{"formula": "BeHg3S4", "sg": "P-43m", "xc": "TASK", "hole effective mass (harmonic mean over directions) [m_e]": 0.889}